Simulation summary

| Crystal | Symmetry | Case | Functional | Theoretical VBM–CBM gap [eV] |
|---|---|---|---|---|
| cubic ScNi4Sb (scandium nickel antimonide) | F-43m | - | OFR2 | 0.00 |
| cubic intermetallic PtPdCo4 | F-43m | - | HSE | 0.00 |
| trigonal intermetallic Mg3RhCu2 | P-3m1 | - | GGA-PBEsol | 0.00 |
| trigonal ordered SnS1.5Te0.5 | P-3m1 | - | HSE06+D3(BJ) | 1.06 |
| tetragonal intermetallic YHfCu4 | P4/mmm | - | HSE | 0.00 |
| triclinic MgGaAlSeS2Te | P1 | -1.6% biaxial strain in the (001) plane | r²SCAN | 2.53 |
| rhombohedral CsYSeTe | R3m | on the lattice of CsAcSeTe | PBE0 | 3.32 |
| tetragonal intermetallic IrAu2 | I4/mmm | - | MS0 | 0.00 |